{"compound": "YTa3N6", "space_group": "P21/m", "method": "r²SCAN", "net magnetization [μB/atom]": 0.00}
{"compound": "NiSnO3", "space_group": "R-3", "method": "r²SCAN", "net magnetization [μB/atom]": 0.00}
{"compound": "MgZr4C3", "space_group": "R-3m, rhombohedral", "method": "r²SCAN", "net magnetization [μB/atom]": 0.00}
{"compound": "Sb2TeS5", "space_group": "Cmcm, orthorhombic", "method": "r²SCAN+D4", "net magnetization [μB/atom]": 0.00}
{"compound": "TmSc(BO3)2", "space_group": "R-3, rhombohedral", "method": "HSE06", "remark": "4f moments left out", "net magnetization [μB/atom]": 0.00}
{"compound": "LiLaCl4", "space_group": "I41/a", "method": "r²SCAN+rVV10", "net magnetization [μB/atom]": 0.00}
{"compound": "SrGeO3", "space_group": "Pm-3m, cubic", "method": "HSE06", "net magnetization [μB/atom]": 0.00}
{"compound": "Gd2O2Se", "space_group": "P-3m1, trigonal", "method": "r²SCAN", "net magnetization [μB/atom]": 0.00}
{"compound": "NaV3O7", "space_group": "Pmmn", "method": "r²SCAN+U", "net magnetization [μB/atom]": 0.00}
{"compound": "aluminate sodalite Cd4Al6O12Te", "method": "HSE06", "net magnetization [μB/atom]": 0.00}
{"compound": "RbLaFe4As4", "space_group": "P4/mmm, tetragonal", "method": "r²SCAN", "net magnetization [μB/atom]": 0.00}
{"compound": "HfTi6Sn4", "space_group": "P-6m2, hexagonal", "method": "r²SCAN", "net magnetization [μB/atom]": 0.00}
{"compound": "TaV2C", "space_group": "C2/m, monoclinic", "method": "r²SCAN", "net magnetization [μB/atom]": 0.00}
{"compound": "Ca3ZnO4", "space_group": "P4/mmm, tetragonal", "method": "r²SCAN+rVV10", "net magnetization [μB/atom]": 0.00}
{"compound": "Y4Ni3Al16", "space_group": "P4/mmm, tetragonal", "method": "r²SCAN", "net magnetization [μB/atom]": 0.00}
{"compound": "ZnSc2O4", "space_group": "C2/m, monoclinic", "method": "r²SCANh", "net magnetization [μB/atom]": 0.00}